Computed values

[r2SCAN+rVV10] non-crystalline Zr0.66Ge0.25Pb0.09O1.91 (remark: a learned potential made the glass): density = 5.481 g/cm³, Young's modulus = 105 GPa, mean coordination of the cations = 5.95, mean bond length = 2.113 Å, formation energy = -3.02 eV/atom
[r2SCAN+rVV10] non-crystalline Ge0.05Te0.2Se0.75 (remark: a learned potential made the glass): density = 4.585 g/cm³, Young's modulus = 14.1 GPa, mean coordination = 2.15, mean bond length = 2.463 Å, formation energy = 0.0542 eV/atom
[r2SCAN+rVV10] non-crystalline Si0.53Al0.27Ti0.2O1.865 (remark: a learned potential made the glass): density = 2.643 g/cm³, Young's modulus = 78.0 GPa, mean coordination of the cations = 4.21, mean bond length = 1.716 Å, formation energy = -3.06 eV/atom
[r2SCAN+rVV10] amorphous Y45Nb29Zr26 oxide (remark: a learned potential made the glass): density = 5.145 g/cm³, Young's modulus = 115 GPa, mean coordination of the cations = 6.36, mean bond length = 2.173 Å, formation energy = -3.52 eV/atom